Computed values

HSE03 run on AuZn5 (space group P-62m), (10-10) surface, 16.5 Å film finished: DOS near EF (about ±0.2 eV) = 0.179 states/eV per atom
r2SCAN run on BN (space group F-43m), Hg substituting for B, 1 in 27 finished: total magnetization of the cell = 0.999 μ_B, maximum local spin moment = 0.163 μ_B
HSE06+D3(BJ) run on cadmium mercury sulfide (CdHg2S3) (space group C2), neutral mercury-site vacancy (V_Hg), 24-atom host supercell, chemical potentials taken from the elemental phases (remark: doubtful: it includes the strain energy of another functional's geometry) finished: energy of formation = 2.38 eV
PET-MAD-S 1.6+D3(BJ) (machine-learned potential) run on Ti2PtNiSi2 (space group R3m), Y substituting for Ti (10-fold site), 1 in 8 finished: substitutional energy = 0.66 eV
PBE0@PBE run on ordered MoS0.5Se1.5 (space group P3m1) finished: calculated max. energy gap near EF = 1.898 eV, calculated energy separation between the highest filled and lowest empty states = 1.898 eV
PBEsol run on calcium indium gallium fluoride (CaInGaF6) (space group P312), magnesium substituting for indium (Mg_In), 16.7% Mg doping finished: a = 5.657 Å, unit cell dimension c = 5.224 Å, average bond length at the dopant site (6 nearest neighbors) = 2.182 Å, relative change in volume per atom = -6.895 %
r2SCAN run on LaMn2BSi2 (space group P4/mmm), tin substituting for silicon (Sn_Si), 1 out of 8 (remark: doubtful) finished: substitutional energy = 0.93 eV
HSE06 run on niobium sulfide (NbS) (space group P3m1), chromium substituting for niobium (Cr_Nb), 1 out of 18 finished: DOS near EF (about ±0.4 eV) = 0.457 states/eV per atom, spin polarisation of the electronic states near the Fermi level = -3.61 %, total magnetization of the cell = 3.732 μ_B, maximum local spin moment = 3.710 μ_B
PBEsol run on half-Heusler TiIrAs (110) surface, 4.2 Å thick (remark: doubtful: the gap is so narrow that the bands may be crossed or inverted) finished: calculated minimum vertical band gap = 0.164 eV
HISS run on intermetallic V3Mo (110) surface (space group Fm-3m), 8.5 Å thick finished: DOS near EF (about ±0.2 eV) = 0.770 states/eV per atom
HISS run on intermetallic Ca3Mg2Zn2, (100) thin film, around 11 Å in thickness, indices relative to the ordered structure's axes, outermost Mg exchanged for Cd finished: calculated Eg = 0.00 eV
HSE06+D3 run on lithium yttrium iodide (LiYI4) (space group P2/m) finished: cell volume per atom = 38.3 Å3/atom
rev-vdW-DF2 run on intermetallic ScRhNiZn (space group F-43m), iron substituting for nickel (Fe_Ni), 1 out of 8 finished: DOS near EF (about ±0.4 eV) = 0.459 states/eV per atom
PBEsol run on barium cobalt arsenide (BaCo6As4) (space group I4/mmm), antimony substituting for arsenic (Sb_As) (4-fold site), 1 out of 16 (remark: doubtful: it relaxed to a cell whose proportions differ from the given one's by over 8%) finished: DOS near EF (about ±0.4 eV) = 0.707 states/eV per atom
PBEsol run on Pt6Pd2B (space group Fm-3m), Zn substituting for Pt, 1 in 24 finished: DOS near EF (about ±0.4 eV) = 1.120 states/eV per atom
HSE06 run on ZnAl4GeN6 (space group Cm), arsenic substituting for nitrogen (As_N) (site 4 of 4), 1 out of 18 finished: a = 5.512 Å, length of lattice vector b = 9.540 Å, unit cell dimension c = 5.126 Å, average bond length at the dopant site (4 nearest neighbors) = 2.267 Å, relative change in volume per atom = 4.728 %
r2SCAN+rVV10 run on scandium iron tin oxide (ScFe2SnO6) (space group R3) finished: DOS near EF (about ±0.4 eV) = 0.433 states/eV per atom, spin polarisation of the electronic states near the Fermi level = -33.50 %, maximum local spin moment = 3.791 μ_B
PBEsol run on PdAu4In2 (space group Cmmm), neutral Au vacancy (site 1 of 2), 28-atom cell finished: DOS near EF (about ±0.4 eV) = 0.370 states/eV per atom
r2SCAN run on intermetallic ScAg2Zn (001) surface (space group Cmcm), 4.6 Å thick finished: work function Φ = 3.98 eV
HSE06 run on intermetallic Ba2SrMg (110) surface (space group P4mm), 12.0 Å thick finished: calculated Eg = 0.00 eV
PET-OMat-S (machine-learned potential) run on Cu2GaAsSe4 (100) surface (space group I-42m), 8.5 Å thick finished: surface energy σ = 0.49 J/m²
r2SCAN run on calcium platinum phosphide (CaPtP) (space group P2_13), neutral phosphorus-site vacancy (V_P), periodic cell with 24 atoms (remark: doubtful: the average over energy may be far from the value at the Fermi level itself, and can even change the other way) finished: DOS near EF (about ±0.4 eV) = 0.423 states/eV per atom
PBEsol run on intermetallic ZrCuAl (10-10) surface (space group P-62m), 5.7 Å thick finished: work function Φ = 3.62 eV
PBEsol run on Y8As3Te4Se (space group R-3m), neutral tellurium self-interstitial (Te_i), periodic cell with 32 atoms finished: DOS near EF (about ±0.4 eV) = 0.327 states/eV per atom